Calculated properties

Calculations on Pt on the Ag site (Pt_Ag) (next to 2 Ag, 4 Al and 6 Zn) in Ag3Zn4Al2 (space group C2/m, monoclinic) (1 in 12) with rev-vdW-DF2 (remark: doubtful: it includes the strain energy of another functional's geometry) yield a substitution energy E_sub of -1.56 eV.